{"compound": "Ni3 Sc1 Si2", "space_group": "P6/mmm, No. 191", "method": "MACE-MPA-0 (machine-learned potential)", "lowest Γ-point phonon frequency excluding acoustic modes (imaginary reported as negative) [cm-1]": 51.88}
{"compound": "Co2 Pd1 Se4", "space_group": "P-1, No. 2", "system": "C2/m configuration", "method": "r2SCAN", "density of states within about 0.4 eV of the Fermi energy [states/eV per atom]": 0.490}
{"compound": "Ag3 Cd1 Ti4 Zr4", "space_group": "I4mm, No. 107", "method": "SevenNet-l3i5 (machine-learned potential)", "stiffness matrix element C44 [GPa]": 39.80, "Hill-averaged Poisson ratio": 0.375, "aggregate compressional wave velocity VP [km/s]": 4.508, "transverse elastic wave velocity in the polycrystal [km/s]": 2.018, "ΘD (elastic) [K]": 251.2}
{"compound": "Cd1 Cu4 Sn1", "space_group": "C2/m, No. 12", "method": "PET-MAD-S 1.6 (machine-learned potential)", "lowest Γ-point phonon frequency excluding acoustic modes (imaginary reported as negative) [cm-1]": 51.71}
{"compound": "Ag1 Co1", "space_group": "R-3m, No. 166", "system": "-0.8% (0001) biaxial strain", "method": "r2SCAN-L", "density of states within about 0.2 eV of the Fermi energy [states/eV per atom]": 0.625, "mean carrier speed at the Fermi energy [10⁵ m/s]": 4.853, "spin polarisation near the Fermi level [%]": -56.59, "largest atomic spin magnetic moment [μ_B]": 1.834}
{"compound": "Se2 Sn4 Te3 Zn1", "space_group": "R3m, No. 160", "method": "AM05", "remark": "doubtful: the gap is so narrow that the bands may be inverted", "effective mass of electrons [m₀]": 0.20}
{"compound": "M-diniobium pentoxide", "system": "-1% [110] uniaxial strain", "observed": "unstrained Nb2O5 (phase not stated): electron mass 3 m_e (density-of-states)", "method": "r2SCAN", "effective mass of electrons [m₀]": 0.53}
{"compound": "Mg8 O16 Si3 Ti1", "space_group": "Pm, No. 6", "method": "r2SCAN", "directionally averaged hole effective mass (harmonic mean) [m₀]": 2.126, "median photon energy of the optical transitions [eV]": 12.06}
{"compound": "SrCaW2O8", "space_group": "I-4", "method": "PET-MAD-S 1.6 (machine-learned potential)", "average volume per atom [Å³/atom]": 13.8}
{"compound": "Al4 La1 Pd5", "space_group": "P4/mmm, No. 123", "method": "PBEsol", "calculated band gap [eV]": 0.00}
{"compound": "Hf1 La2 Pt4 Sc2 Zr1", "space_group": "C222, No. 21", "system": "sheared by +6.75% between the [100] and [001] axes", "method": "HSE06", "density of states within about 0.2 eV of the Fermi energy [states/eV per atom]": 0.755, "elastic strain energy [meV atom⁻¹]": 17.55, "tangential stress [GPa]": 3.467}
{"compound": "Co3 Pt8", "space_group": "C2/m, No. 12", "method": "SOGGA", "remark": "doubtful: it includes the strain energy of another functional's geometry", "formation energy [eV atom⁻¹]": -0.05}